{"compound": "ordered Rb₀.₇₅K₀.₂₅H", "space_group": "No. 221", "system": "O(H) (next to 2 K and 4 Rb), 1 in 16", "method": "r2SCAN-L", "remark": "doubtful: the moment doesn't fit the electron count, so bands are partly filled on this k-mesh", "net spin moment of the cell [μB]": 0.837, "largest spin moment on one atom [μB]": 0.523}
{"compound": "InZnMoF₆", "space_group": "No. 149", "system": "neutral Inᵢ, 27-atom cell", "method": "RS-DDH", "remark": "doubtful: the k-mesh, or the interpolation on it, may be too coarse", "calculated gap between filled and empty levels [eV]": 0.000}
{"compound": "Ti5NbAl6", "space_group": "Immm", "system": "(001) surface, 5.9 Å film", "method": "HSE06", "density of states within about 0.2 eV of the Fermi level [states/eV per atom]": 0.771}
{"compound": "Ag₂SO₃", "space_group": "No. 14", "system": "Ga(S), 1 in 8", "method": "PBEsol", "remark": "doubtful: the moment doesn't fit the electron count, so bands are partly filled on this k-mesh", "net spin moment of the cell [μB]": 0.553, "largest spin moment on one atom [μB]": 0.110}
{"compound": "TlCl₂Br", "space_group": "No. 8", "system": "sheet, 1 layer", "method": "HSE06+D3", "calculated smallest direct gap [eV]": 3.309}
{"compound": "AuPtCaSr (110) surface", "space_group": "No. 216", "system": "5.1 Å film", "method": "TM", "remark": "doubtful: it includes the strain energy of another functional's geometry", "surface energy [J/m²]": 0.68}
{"compound": "Pd₉Ta₂Te", "space_group": "No. 123", "system": "vanadium replacing Ta, 1 in 4", "method": "r2SCAN", "lattice constant a [Å]": 3.955, "lattice constant c [Å]": 12.11, "mean distance from the doped site to its 12 nearest neighbours [Å]": 2.770, "change in volume per atom [%]": -0.922}
{"compound": "Mg2Pd2In3", "space_group": "C2/m", "system": "(100) surface, 9.1 Å film", "method": "SCAN+rVV10", "density of states within about 0.2 eV of the Fermi level [states/eV per atom]": 0.364}
{"compound": "Mo₁₃V₂", "space_group": "No. 2", "method": "PBEsol", "remark": "without LO-TO splitting", "top optical phonon [cm⁻¹]": 280}
{"compound": "NbSc₂Si₂", "space_group": "No. 127", "system": "Hf(Nb), 1 in 6", "method": "MS-B86bl", "remark": "doubtful: it includes the strain energy of another functional's geometry", "substitution energy [eV]": -0.14}
{"compound": "ZnSc₃Ca₃S₈", "space_group": "No. 166", "system": "P(S) (6-fold site), 1 in 16", "method": "r2SCAN+SOC", "remark": "doubtful: it includes the strain energy of another functional's geometry", "substitution energy [eV]": 1.26}
{"compound": "CaMgAuIn", "system": "(110) film, about 12 Å thick (on the ordered crystal's own axes), with Cd for the outermost In", "method": "HSE06", "work function [eV]": 3.78}
{"compound": "Ru₆NbTa₂Ti₃", "space_group": "No. 99", "system": "W(Ta) (site 2 of 2), 1 in 4", "method": "optB88-vdW", "remark": "doubtful: it includes the strain energy of another functional's geometry", "substitution energy [eV]": 1.27}
{"compound": "GaAsO₄ (110) surface", "space_group": "No. 20", "system": "5.0 Å film", "method": "optPBE-vdW", "ionization potential [eV]": 8.57}
{"compound": "CuMgNaF₆", "space_group": "No. 149", "method": "PBEsol", "shear modulus (Hill average) [GPa]": 21.69, "Young's modulus (Hill average) [GPa]": 55.45, "elastic constant C11 [GPa]": 101.5, "elastic constant C12 [GPa]": 42.86, "elastic constant C13 [GPa]": 23.38, "elastic constant C33 [GPa]": 40.85}
{"compound": "tetragonal AlPt₃", "space_group": "No. 127", "system": "Zn(Al), 25% Zn", "method": "MS-PBEl", "density of states within about 0.4 eV of the Fermi level [states/eV per atom]": 0.592}
{"compound": "NbInO₃", "space_group": "No. 148", "system": "sheet, 1 layer", "method": "HSE06", "electron affinity [eV]": 2.85}
{"compound": "AlTiLaGe₂", "space_group": "No. 119", "method": "HSE06", "density of states within about 0.4 eV of the Fermi level [states/eV per atom]": 0.499}
{"compound": "NiRh₃", "space_group": "No. 221", "method": "r2SCAN", "remark": "doubtful", "mean Fermi velocity [10⁵ m/s]": 4.727}
{"compound": "Zn₂CaRb₂Se₂S₂", "space_group": "No. 8", "method": "HSE06", "shear modulus (Hill average) [GPa]": 16.35, "Young's modulus (Hill average) [GPa]": 40.92, "energy of mixing from Rb2CaZn2Se4 and Rb2CaZn2S4 in the C2/m structure [meV/atom]": 4.836, "Poisson's ratio (Hill average)": 0.252, "longitudinal speed of sound in a polycrystal [km/s]": 3.584, "transverse speed of sound in a polycrystal [km/s]": 2.064}
{"compound": "ScTe", "space_group": "No. 194", "system": "Br(Te) (site 2 of 2), 1 in 16", "method": "HSE06", "substitution energy [eV]": 1.06}
{"compound": "SnHgAg₂Te₄", "space_group": "No. 121", "system": "Li(Hg), 1 in 4", "method": "r2SCAN+D3(BJ)-ATM", "calculated gap between filled and empty levels [eV]": 0.000}
{"compound": "Pd₅V (100) surface", "space_group": "No. 65", "system": "3.8 Å film", "method": "r2SCAN", "net moment [μB per atom]": 0.21}
{"compound": "Ga₄CuRh₃ (100) surface", "space_group": "No. 139", "system": "8.0 Å film", "method": "PBEsol", "mean distance to the nearest neighbour [Å]": 2.546, "distance between the film's outermost nuclei [Å]": 6.272, "shortest distance between two atoms [Å]": 2.474}
{"compound": "NbV7Pd", "space_group": "Imm2", "method": "BEEF-vdW", "density of states within about 0.4 eV of the Fermi level [states/eV per atom]": 1.152, "energy of mixing from Nb8Pd and V8Pd in the I4/mmm structure [meV/atom]": 14.31}
{"compound": "ordered Mg₀.₅Zn₀.₅O", "space_group": "No. 21", "system": "neutral v(Mg) (site 2 of 2), 24-atom cell", "experiment": "Mg0.5Zn0.5O (alloy): band gap = 4.5 eV (film, metastable solid solution)", "method": "HSE06", "calculated widest gap near the Fermi level [eV]": 1.554, "calculated gap between filled and empty levels [eV]": 1.405, "net spin moment of the cell [μB]": 2, "largest spin moment on one atom [μB]": 0.478}
{"compound": "Ga₅Hf₂ (100) surface", "space_group": "No. 127", "system": "9.3 Å film", "method": "r2SCAN", "remark": "doubtful: it includes the strain energy of another functional's geometry", "surface energy [J/m²]": 1.55}
{"compound": "ordered CdSe₀.₂₅Te₀.₇₅", "space_group": "No. 7", "system": "As(Te) (site 2 of 3), 1 in 12", "method": "r2SCAN+rVV10", "substitution energy [eV]": 1.53}
{"compound": "V₃SrO₈", "space_group": "No. 12", "method": "PBEsol", "remark": "without LO-TO splitting", "top optical phonon [cm⁻¹]": 945}
{"compound": "KHg2AlS4", "space_group": "I222", "system": "(001) surface, 12.7 Å film", "method": "PET-OMAD-S (machine-learned potential)", "surface energy [J/m²]": 0.15}
{"compound": "Pd₂₀Te₇", "space_group": "No. 148", "method": "HSE06", "density of states within about 0.4 eV of the Fermi level [states/eV per atom]": 0.320}
{"compound": "SnS₂", "space_group": "No. 166", "system": "Mn(Sn) (site 2 of 2), 1 in 12", "experiment": "undoped SnS2 (hexagonal, P-3m1): band gap = 2.3 eV", "method": "HSE06", "calculated widest gap near the Fermi level [eV]": 1.339, "calculated gap between filled and empty levels [eV]": 1.339, "net spin moment of the cell [μB]": 3, "largest spin moment on one atom [μB]": 3.571}